{"compound": "a 3-atom Mg cluster on bare RuO2(110)", "system": "lowest heaped or upright form", "method": "DFT-PBEsol", "remark": "the slab's magnetism may be an artefact", "shortest Mg-Mg bond length in the cluster [angstrom]": 2.91, "d_min to surface O [angstrom]": 1.95, "Σq_Bader over the cluster atoms [e]": 2.54, "cluster net spin magnetic moment from Hirshfeld analysis [μB]": 0.8, "adhesion energy of the cluster to the support, without cluster relaxation energy (positive = attractive) [eV]": 6.58}
{"compound": "a 3-atom Mg cluster on TiN(111), with a full layer of O in the places of the next N", "system": "lowest flat-lying form", "method": "r2SCAN+rVV10", "remark": "an idealized termination", "shortest Mg-Mg bond length in the cluster [angstrom]": 2.98, "d_min to surface O [angstrom]": 2.01, "cluster net spin magnetic moment from Hirshfeld analysis [μB]": 0.0, "adhesion energy of the cluster to the support, without cluster relaxation energy (positive = attractive) [eV]": 7.08}
{"compound": "Mg_4 cluster adsorbed on Mo(110)", "system": "lowest-energy non-flat-lying structure", "method": "r2SCAN+rVV10", "shortest Mg-Mg bond length in the cluster [angstrom]": 3.06, "d_min to surface Mo [angstrom]": 2.79, "Σq_Bader over the cluster atoms [e]": 2.93, "cluster net spin magnetic moment from Hirshfeld analysis [μB]": 0.0, "adhesion energy of the cluster to the support, without cluster relaxation energy (positive = attractive) [eV]": 6.31}